Calculated properties

Crystal & Space group & Case & Method & Result \\
\hline
Au$_{4}$MnO$_{4}$ & I-42m, no. 121 & +1.5% uniaxial strain parallel to [001] & PBE+rVV10L & net magnetization 0.1 μ_B/atom \\
ordered TiS$_{0.5}$Te$_{1.5}$ & P3m1, no. 156 & - & optB88-vdW & volume per atom 27 A^3/atom \\